Computed values

| compound | symmetry | case | functional | remark | result |
|---|---|---|---|---|---|
| α-cristobalite SiO2(101) with 4.9 single silanols per nm² | - | band of the bend of OH bonded to Si (mixed with the Si-O stretch of OH bonded to Si; 2 modes per cell) at the reacting site before the step O-SiMe3* + GaMe3 → O-GaMe2* + SiMe4 (earlier: SiMe3(NMe2) binds at O-H and loses NMe2 as HNMe2), 1.6 nm² cell | rev-vdW-DF2 | such values missed their lab check in r2SCAN+rVV10 | intensity-weighted band centre (harmonic) 879 cm^-1 |
| amorphous InGaZnO4 with 6.9 OH/nm² | - | band of the bend of OH bonded to Ga and In (the highest in wavenumber of 4 such; one mode per cell) at the reacting site before the step O-H* + O-AlCl2* → (O)2AlCl* + HCl (earlier: AlCl3 monomer binds at O-H and loses Cl as HCl), 1.2 nm² cell | rev-vdW-DF2 | such values missed their lab check in r2SCAN+rVV10; one small patch, and a learned potential made the glass; other bonds also changed, which the equation doesn't show | ν̃_harm 1073 cm^-1 |
| α-quartz GeO2 | P3121, no. 152 | interstitial H, charge +1, C1 symmetry, local vibrational mode: the 3rd highest of 3, a bend or wag of H across its bond to O, in a phonon gap | PBEsol at r²SCAN's lattice | its lab check passed, but had no case like this | ν_harm 761 cm^-1 |
| SH/H-terminated Ge(100)-(2×1) (one of each per dimer, all SH on the same side of the dimer row) | - | band of the S-H stretch of SH bonded to Ge and Hf (one mode per cell) at the reacting site after the step S-H* + HfCl4 → S-HfCl3* + HCl, 1.3 nm² cell | rev-vdW-DF2 | the product may have lower forms | ν̃_harm 2530 cm^-1 |
| cubic Y2O3 | Ia-3 | F on O's site next to Si on Y's site, charge +2, C1 symmetry, local vibrational mode: the highest of 4, mainly a stretch of O-Si | PBEsol at r²SCAN's lattice | its lab check passed, but had no case like this | ν_harm 762 cm^-1 |
| clean Mo(110) surface | - | band of the rock of CH3 bonded to N (mixed with the antisymmetric N-C stretch of CH3 bonded to N; the 4th highest in wavenumber of 4 such; one mode per cell) at the reacting site before the step NMe2* + H* → HNMe2 (earlier: HNMe2 dissociates at a bond to H), 1.1 nm² cell | r²SCAN+rVV10 | such values missed their lab check in r2SCAN+rVV10 | ν̃_harm 1023 cm^-1; harmonic wavenumber after deuteration (H → D) 795 cm^-1 |
| hydroxylated m-HfO2(-111) with 2.3 terminal and 2.3 bridging OH groups per nm² | - | band of the antisymmetric Hf-O stretch of O bonded to four Hf (one mode per cell) at the reacting site before the step (O)2HfCl2* + H2O → (O)2HfCl(OH)* + HCl (earlier: HfCl4 binds at O-H and loses Cl as HCl, then the grafted group loses Cl as HCl to another O-H), 1.3 nm² cell | DFT (PBEsol) | such values missed their lab check in r2SCAN+rVV10; less sure, as it couples to atoms that were held | ν̃_harm 550 cm^-1 |
| tungstenite (WS2) | P63/mmc, no. 194 | Cl at the S position complexed with interstitial H, 2H polytype, at the measured lattice, charge -1, Cs symmetry, local vibrational mode: the 3rd highest of 5 | DFT (PBEsol) | - | ν_harm 813 cm^-1 |
| dimerized Si(100) slab (2×1 reconstruction, one terminal H per dimer atom) | - | band of the antisymmetric Hf-O stretch of O bonded to C and Hf (mixed with the O-C stretch of CH3 bonded to O; one mode per cell) at the reacting site after the step Si-H* + Hf(OMe)4 → Si-Hf(OMe)3* + MeOH, 1.2 nm² cell | rev-vdW-DF2 | the product may have lower forms | ν̃_harm 493 cm^-1 |
| β-Si3N4(0001) with surface densities of 6.0 nm⁻² for NH2 and 6.0 nm⁻² for NH | - | band of the rock of NH2 bonded to Si (mixed with the antisymmetric Si-N stretch of NH bonded to two Si; 4 modes per cell) at the reacting site before the step N-H* + HfCl4 → N-HfCl3* + HCl, 1.5 nm² cell | rev-vdW-DF2 | such values missed their lab check in r2SCAN+rVV10; less sure, as it couples to atoms that were held | intensity-weighted band centre (harmonic) 876 cm^-1 |
| hydroxylated α-Al2O3(0001) surface with 15.3 bridging OH groups per nm² | - | band of the symmetric Hf-O stretch of O bonded to two Al and Hf (mixed with the Al-O stretch of O bonded to two Al and Hf; skeletal bend at Al bonded to six O; one mode per cell) at the reacting site after the step O-H* + O-Hf(OH)3* → (O)2Hf(OH)2* + H2O (earlier: HfCl4 binds at O-H and loses Cl as HCl, then H2O replaces the grafted group's Cl with OH, releasing HCl (three times)), 1.4 nm² cell | rev-vdW-DF2 | such values missed their lab check in r2SCAN+rVV10; the product may have lower forms | ν̃_harm 836 cm^-1 |
| HfSiO4 | I41/amd, no. 141 | P at the Si position complexed with antisite Si on the Hf sublattice, charge +1, Cs symmetry, local vibrational mode: the 2nd highest of 2 | HSE06 at r²SCAN's lattice | its lab check passed, but had no case like this; the structure may be metastable in r2SCAN; may lie within the host's longitudinal optical band | ν_harm 1152 cm^-1 |
| A-type La2O3 | - | Ge at the La position complexed with Si at the La position, charge 0, C1 but nearly Cs symmetry, local vibrational mode: the highest of 4 found about its light atoms, mainly a stretch of O-Si | r2SCAN meta-GGA | its lab check passed, but had no case like this | ν_harm 875 cm^-1; ω_harm (defect ²⁸Si → ³⁰Si) 861 cm^-1; harmonic vibrational frequency with ¹⁸O substituted for ¹⁶O at an O site 1.64 Å from the defect Si atom 857 cm^-1 |
| cubic BN | - | Mg at the B position complexed with interstitial H, charge -2, Cs symmetry, local vibrational mode: the highest of 3, mainly a stretch of B-H | RPBE at r²SCAN's lattice | rough, as the stretch pulls hard on its neighbours | ν_harm 2678 cm^-1 |
| bare TiN(100) | - | band of the antisymmetric Ti-N stretch of N bonded to Mo and five Ti (mixed with the N-Mo stretch of Mo bonded to Cl, N and two O; the higher in wavenumber of 2 such; one mode per cell) at the reacting site after the step MoO2Cl2 → MoO2Cl* + Cl*, 1.2 nm² cell | DFT (PBEsol) | such values missed their lab check in r2SCAN+rVV10; the product may have lower forms | ν̃_harm 634 cm^-1 |
| clean Ir(111) surface | - | band of the rock of CH3 bonded to Si (the highest in wavenumber of 3 such; one mode per cell) at the reacting site after the step SiMe3* → SiMe2* + Me* (earlier: SiMe3(NMe2) dissociates at its bond to NMe2), 1.0 nm² cell | rev-vdW-DF2 | such values missed their lab check in r2SCAN+rVV10; the product may have lower forms | ν̃_harm 831 cm^-1 |